Computed values

LaGe (P21/m) by r2SCAN+D3(BJ) => density of states within about 0.4 eV of the Fermi energy 0.736 states/eV per atom
Nb2TiMoC4 (I-4m2) by HISS => calculated band gap 0.00 eV
CuSnSb2 (I-42d, tetragonal) by DFT (r2SCAN) => calculated band gap 0.00 eV
BaPdAs, (11-20)-oriented film, about 9 Å thick by DFT (r2SCAN) => work function Φ 3.27 eV
TiTaMo2 (P4mm), (110) surface, 11.1 Å film by mBEEF => work function Φ 4.56 eV
PtPd6Cu (Fm-3m, cubic), neutral missing Cu atom (V(Cu)), 32-atom cell by DFT (LDA) => density of states within about 0.4 eV of the Fermi energy 1.403 states/eV per atom
Pt5Cu7(010) (C2/m, monoclinic), 8.1 Å film by DFT (r2SCAN) => average nearest-neighbor distance ⟨dNN⟩ 2.553 Å, z_max − z_min of the slab's atomic positions 6.621 Å, minimum nearest-neighbour distance 2.507 Å
Ba2MgPd4Sb3 (P-4m2, tetragonal), neutral B at an interstitial site (B(i)), 30-atom cell by N12 => density of states within about 0.4 eV of the Fermi energy 0.433 states/eV per atom
Mg4Zn3(0001) (P63/m, hexagonal), 9.2 Å film by DFT (PBEsol) => surface energy σ 0.69 J/m^2
La3CSb(10-10) (P63/mmc, hexagonal), 6.0 Å film by HISS => calculated band gap 0.00 eV
Mn2CoNi3Au2N (Fmm2, orthorhombic) by DFT (LDA) => density of states within about 0.4 eV of the Fermi energy 0.832 states/eV per atom, spin polarization ratio near the Fermi energy -16.14 %, largest on-site spin moment 2.943 μB
Nb12Pd3In (Pmmm, orthorhombic), neutral missing Nb atom (V(Nb)) (site 1 of 5), 32-atom cell by DFT (r2SCAN) => density of states within about 0.4 eV of the Fermi energy 0.988 states/eV per atom
Ag5Cu3 (Pmm2, orthorhombic), Au substituting for Cu (Au(Cu)) (site 2 of 2), 1 in 12 by hybrid DFT (HSE06) (remark: doubtful: it includes the strain energy of another functional's geometry) => substitutional energy -0.25 eV
Mn6BGe2 (P-62m), neutral Mn vacancy (13-fold site), 27-atom cell by DFT (r2SCAN) => density of states within about 0.4 eV of the Fermi energy 0.522 states/eV per atom, spin polarization ratio near the Fermi energy -41.28 %, net μ_spin per cell 53.62 μB, largest on-site spin moment 3.488 μB
TaNbNi2Al4(010) (Cm, monoclinic), 3.8 Å film by hybrid DFT (HSE06) => calculated band gap 0.00 eV
KGaSe2 (C2/c, monoclinic) by RS-DDH => calculated band gap 3.76 eV
InAlAsSb (Pmn21), (100) surface, 19.5 Å film by rSCAN => ionization potential 5.14 eV
BaCuSbTe3 (P21/m, monoclinic) by DFT (PBEsol) => minimum optical phonon frequency ω_min at the Γ point (imaginary modes negative) 28.92 cm^-1
IrCo2Cu2Al5(010) (C2/m, monoclinic), 4.0 Å film by hybrid DFT (HSE06) => work function Φ 4.34 eV
KCuH2 (C2/m) by hybrid DFT (HSE06) (remark: doubtful: it includes the strain energy of another functional's geometry) => ΔHf -0.18 eV per atom
Pt5PdGe2Si(010) (Amm2, orthorhombic), 11.4 Å film by DFT (r2SCAN) => work function Φ 4.98 eV
K2BC3N3 (Fdd2) by hybrid DFT (HSE06) => calculated maximum gap around the Fermi energy 4.414 eV, calculated ε(lowest unoccupied) − ε(highest occupied) 3.490 eV
ScHfAg4 (P4/mmm, tetragonal), neutral missing Sc atom (V(Sc)), 24-atom cell by DFT (PBEsol) => density of states within about 0.4 eV of the Fermi energy 0.534 states/eV per atom
Ti2W(110) (I4/mmm, tetragonal), 9.0 Å film by optB88-vdW => density of states within about 0.2 eV of the Fermi energy 1.556 states/eV per atom
aluminum nitride, Cr substituting for Al (Cr(Al)), 1 in 36 by HLE16 (remark: doubtful) => calculated maximum gap around the Fermi energy 2.435 eV; vs lab value: undoped AlN (wurtzite, P63mc): band gap = 6.2 eV (298 K)
Ga3NAsSb(010) (Cm, monoclinic), 5.7 Å film by r2SCAN+SOC => ionization potential 5.19 eV
ZrPtGa2(001) (Pnma, orthorhombic), 14.8 Å film by HSE12 => calculated band gap 0.00 eV
Nb7Mo(100) (I4/mmm, tetragonal), 11.5 Å film by hybrid DFT (HSE06) => calculated band gap 0.00 eV
HfTa5C5 (C2/m, monoclinic), neutral N at an interstitial site (N(i)), 33-atom cell by optB88-vdW => density of states within about 0.4 eV of the Fermi energy 0.310 states/eV per atom
Sc4C2F3 (P-3m1, trigonal) by rVV10 (remark: without LO-TO splitting) => ω_max(Γ) 594 cm^-1
trinickel silicide (Pm-3m, cubic), Pt substituting for Si (Pt(Si)), 1 in 8 by AM05 (remark: doubtful: it includes the strain energy of another functional's geometry) => substitutional energy 2.81 eV
Ga2Te2S3 (C2/m, monoclinic) by r2SCAN+D3(BJ) => mean nearest-neighbor distance dNN(Te) 2.535 Å, mean nearest-neighbor distance dNN(S) 2.473 Å